Computed values

Crystal & System & Functional & Remark & Result \\
\hline
the gas-phase protolysis Ga(C2H5)2I + HI → Ga(C2H5)I2 + C2H6 & - & PBE0-D3(BJ)//ωB97X-D3(BJ) & the same calculation in ωB97M-V missed its lab check on activation energies & activation enthalpy at 298 K relative to the separated reactants on the singlet surface 12.2 kJ mol⁻¹ \\
gas-phase abstraction Ti(CH3CH(CH3)O)4 + H → Ti(CH3CH(CH2)O)(CH3CH(CH3)O)3 + H2 & - & PBE0-D3(BJ)//ωB97X-D3(BJ) & the same calculation in ωB97M-V missed its lab check on activation energies & doublet TS enthalpy relative to isolated reactants (T = 298 K) 26.1 kJ mol⁻¹ \\
gas-phase reaction TiCl$_2$F$_2$ + HF → TiClF$_3$ + HCl & - & PW6B95-D3(BJ)//ωB97X-D3(BJ) & the same calculation in ωB97M-V missed its lab check on activation energies & activation enthalpy at 298 K relative to the separated reactants on the singlet surface 26.4 kJ mol⁻¹ \\
gas-phase reaction Ti(CH$_3$)Cl$_3$ + H$_2$O$_2$ → Ti(CH$_3$)(OOH)Cl$_2$ + HCl & - & ωB97M-V//ωB97X-D3(BJ) & this method missed its lab check on activation energies & activation enthalpy at 298 K relative to the separated reactants on the singlet surface 21.4 kJ mol⁻¹ \\
the gas-phase ligand exchange Cu(acac)2 + Al(CH3)3 → Cu(acac)(CH3) + Al(acac)(CH3)2 & acac: acetylacetonate & PW6B95-D3(BJ)//ωB97X-D3(BJ) & not checked against measurements & doublet TS enthalpy relative to isolated reactants (T = 298 K) -13.6 kJ mol⁻¹ \\
the gas-phase protolysis Ga(CH3)3 + PH3 → Ga(CH3)2(PH2) + CH4 & - & PW6B95-D3(BJ)//ωB97X-D3(BJ) & the same calculation in ωB97M-V missed its lab check on activation energies & activation enthalpy at 298 K relative to the separated reactants on the singlet surface 103.1 kJ mol⁻¹ \\
gas-phase reaction SiH$_2$I$_2$ + CH$_3$C(O)OH → SiHI$_2$OC(CH$_3$)(O) + H$_2$ & - & ωB97M-V//ωB97X-D3(BJ) & this method missed its lab check on activation energies & activation enthalpy at 298 K relative to the separated reactants on the singlet surface 75.5 kJ mol⁻¹ \\
gas-phase abstraction Rh(MeCp)(chd) + Br → Rh(cyclo[CH2CHCHCHCHCH])(MeCp) + HBr & chd: 1,3-cyclohexadiene & PBE0-D3(BJ)//ωB97X-D3(BJ) & the same calculation in ωB97M-V missed its lab check on activation energies; the saddle lies below the separated products & doublet TS enthalpy relative to isolated reactants (T = 298 K) -41.9 kJ mol⁻¹ \\
Zn(C$_2$H$_5$)$_2$ + NH$_2$ → Zn(C$_2$H$_4$)(C$_2$H$_5$) + NH$_3$ (abstraction, gas phase) & - & r2SCAN-D4//ωB97X-D3(BJ) & the same calculation in ωB97M-V missed its lab check on activation energies & doublet TS enthalpy relative to isolated reactants (T = 298 K) -46.3 kJ mol⁻¹ \\
the gas-phase ligand exchange TaHF4 + SiH4 → TaH2F3 + SiH3F & - & PW6B95-D3(BJ)//ωB97X-D3(BJ) & not checked against measurements & activation enthalpy at 298 K relative to the separated reactants on the singlet surface 75.0 kJ mol⁻¹ \\
gas-phase reaction SiH$_2$Cl$_2$ + CH$_3$CH$_2$OH → SiHCl$_2$OCH$_2$CH$_3$ + H$_2$ & - & PW6B95-D3(BJ)//ωB97X-D3(BJ) & the same calculation in ωB97M-V missed its lab check on activation energies & activation enthalpy at 298 K relative to the separated reactants on the singlet surface 102.1 kJ mol⁻¹ \\
the gas-phase ligand exchange TaI5 + GeH4 → TaHI4 + GeH3I & - & PBE0-D3(BJ)//ωB97X-D3(BJ) & not checked against measurements & activation enthalpy at 298 K relative to the separated reactants on the singlet surface 62.5 kJ mol⁻¹ \\